Computed values

Ga2Al2P3Sb [Cmm2, orthorhombic]; PBEsol; bulk modulus: 75 GPa
TaNb3AsN3 [Pmm2, orthorhombic]; PET-OMat-S (machine-learned potential); bulk modulus: 241 GPa
LaZnIn2 [P4/mmm, tetragonal]; PBEsol; bulk modulus: 60 GPa
CaAgSb [F-43m]; PBEsol; bulk modulus: 57 GPa
SbInSe2 [R-3m, rhombohedral]; PET-OMAD-S (machine-learned potential); bulk modulus: 48 GPa
Sc3ZrTi2Co6 [Cmmm]; PET-OMat-S (machine-learned potential); bulk modulus: 123 GPa
Mg4CdSSe4 [Imm2]; r2SCAN; bulk modulus: 52 GPa
Cs3K2AuSb2 [R-3m, rhombohedral]; PBEsol; bulk modulus: 16 GPa
TiHf2CN2 [I4mm, tetragonal]; PET-OMAD-S (machine-learned potential); bulk modulus: 247 GPa
YSc2Al2N5 [Cm, monoclinic]; PET-OMAD-S+D3(BJ) (machine-learned potential); bulk modulus: 203 GPa
Rb2AuCuTe2 [C2/m, monoclinic]; PET-OMAD-S (machine-learned potential); bulk modulus: 14 GPa
Co3InAl2 [P4/mmm, tetragonal]; MACE-MPA-0 (machine-learned potential); bulk modulus: 159 GPa